Calculated properties

1. ordered BaZn2AlSi0.5Ge0.5 [Amm2], -2.25% uniaxial deformation along [001]: r2SCAN meta-GGA longest Ge–neighbour distance in the first coordination sphere 2.693 Å, average lateral strain 0.752 %